{"compound": "scheelite-type yttrium orthovanadate", "method": "TM", "E − E(I41/amd) [meV per atom]": 3.63}
{"compound": "Ta2Ge", "space_group": "I4/mcm", "method": "rMS-RPBEl", "average volume per atom [A^3/atom]": 16.6}
{"compound": "tetragonal Sc2BiO2", "space_group": "I4/mmm, No. 139", "method": "SevenNet-0 (machine-learned potential)", "average volume per atom [A^3/atom]": 17.9}
{"compound": "NaTbO2", "space_group": "I41/amd", "system": "-1% biaxial strain in the (001) plane", "method": "PBEsol", "lowest optical phonon frequency at Γ (imaginary shown as negative) [cm^-1]": 68.51}
{"compound": "triclinic NSe2O", "space_group": "P-1, No. 2", "method": "r2SCAN+D3(BJ)", "ΔHf [eV per atom]": 0.24}
{"compound": "rhombohedral LaPd2Ga", "space_group": "R-3m, No. 166", "method": "optB88-vdW", "ΔHf [eV per atom]": -0.83}
{"compound": "gamma'-MoC", "space_group": "P63/mmc", "system": "at 12 GPa", "method": "r2SCAN", "lowest optical phonon frequency at Γ (imaginary shown as negative) [cm^-1]": 154.2}
{"compound": "SiH4", "space_group": "C2/c", "system": "at 8 GPa", "method": "rVV10", "lowest optical phonon frequency at Γ (imaginary shown as negative) [cm^-1]": 97.04}